Computed values

Formula & Symmetry & System & Theory & Remark & Result \\
\hline
ordered PtS$_{0.75}$Te$_{1.25}$ & P3m1 & neutral S vacancy (site 2 of 3), simulation box of 36 atoms & r2SCAN+D3(BJ) & - & average nearest-neighbor outward relaxation at the defect site 0.072 Å; greatest distance moved by any host atom 0.142 Å \\
MnCr$_{2}$O$_{8}$ & - & freestanding sheet & LDA & - & electron affinity 7.36 eV \\
Ba2CdH6 & I4/mmm & neutral H vacancy (2-fold site), 36-atom cell & mBEEF & doubtful & calculated largest E$_{g}$ near the Fermi energy 0.234 eV \\
HfTi$_{2}$SiO$_{8}$ & Cmm2 & neutral Ti-on-Hf antisite defect, 48-atom host supercell, chemical potentials taken from the elemental phases & PBEsol & - & formation enthalpy 0.90 eV \\
Cu$_{2}$GeS$_{2}$Se(010) surface & Imm2 & 22.4 Å thick film & HISS & - & calculated band-gap energy 1.13 eV \\
Ba$_{2}$Zn$_{4}$InGe$_{3}$ & P-4m2 & - & PBEsol & - & electronic density of states near the Fermi level (within about 0.4 eV) 0.279 states/eV per atom \\
LiNbIrAl(110) surface & F-43m & 4.3 Å thick film & PBEsol+DMFT & - & long-time d-shell moment in the paramagnet (maximum over sites) 0.350 μ_B; largest instantaneous d-electron local moment 1.800 μ_B; quasiparticle mass renormalisation 1.168 \\
ReSTe & P-1 & freestanding sheet, 1L & r2SCAN+D3(BJ) & - & ΔE$_{f}$ -0.35 eV per atom \\
RuPtNi2Al4 & P4mm & (110) surface, 6.4 Å film & r2SCAN+rVV10 & - & electron work function 4.86 eV \\
ordered In$_{0.75}$Ga$_{0.25}$Se$_{0.5}$S$_{0.5}$ & Pm & neutral Ga-on-In antisite defect (next to 1 In, 1 S and 2 Se), simulation box of 32 atoms & r2SCANh & - & calculated largest E$_{g}$ near the Fermi energy 1.527 eV; calculated energy gap between occupied and unoccupied states 1.527 eV \\
RaRhF6 & R-3m & - & PBEsol & - & second-order elastic constant C$_{13}$ 30.28 GPa; second-order elastic constant C$_{33}$ 104.8 GPa; second-order elastic constant C$_{44}$ 14.48 GPa; maximum local spin moment 0.580 μ_B; ν$_{VRH}$ 0.327; polycrystalline longitudinal sound velocity 3.592 km/s \\
Co$_{2}$HfSi$_{2}$ & I4/mmm & - & BEEF-vdW & - & electronic density of states near the Fermi level (within about 0.4 eV) 0.569 states/eV per atom \\
ordered MgGa$_{4.5}$Al$_{0.5}$ & P4/mmm & Si at the Ga position (site 1 of 4), site fraction 1/18 & r2SCAN+D3(BJ) & - & electronic density of states near the Fermi level (within about 0.4 eV) 0.361 states/eV per atom \\
TaTi$_{5}$C$_{4}$Si$_{2}$ & P-3m1 & W at the Ti position (site 1 of 3), site fraction 1/20 & SevenNet-0 (machine-learned potential) & - & ΔE$_{sub}$ 1.05 eV \\
ordered Cs$_{0.25}$Rb$_{0.75}$AuO & Imm2 & - & HSE06 & - & bulk modulus 26 GPa \\
KInTe$_{2}$(100) surface & I4/mcm & 12.8 Å thick film & PBEsol & - & ionisation energy 5.36 eV \\
Nb5Si3 & Fmmm & Mg substituting for Si (9-fold site), 1 in 12 & r2SCAN+rVV10 & - & electronic density of states near the Fermi level (within about 0.4 eV) 0.354 states/eV per atom \\
MgCu8In3 & P3m1 & neutral In vacancy (next to 12 Cu, 3 In and 1 Mg), 36-atom cell, from the pure elements & r²SCAN & - & formation enthalpy 1.28 eV \\
ScNiPt3Au & R3m & - & HSE06 & doubtful: the cell and its end members may not have kept one structure & E$_{mix}$ (ref. ScNi$_{4}$Au and ScPt$_{4}$Au, both F-43m) -65.73 meV atom⁻¹ \\
Au$_{6}$Cu$_{3}$Ga$_{2}$(100) surface & P-1 & 9.1 Å thick film & LDA & doubtful: it includes the strain energy of another functional's geometry & surface energy σ 1.55 J/m2 \\
Li$_{4}$BaAs$_{2}$(11-20) surface & R-3m & 11.1 Å thick film & PBEsol & - & ionisation energy 3.68 eV \\
FrRbK$_{2}$Br$_{4}$ & P2/m & - & PBEsol & - & electron effective mass 0.35 m_e \\
BeHgS$_{2}$ & P-4m2 & Ag at the Hg position, site fraction 1/8 & PBEsol & - & ΔE$_{sub}$ 0.61 eV \\
NbRhAs$_{2}$ & Pnma & Au at the Rh position, site fraction 1/8 & r2SCAN+rVV10 & - & electronic density of states near the Fermi level (within about 0.4 eV) 0.371 states/eV per atom \\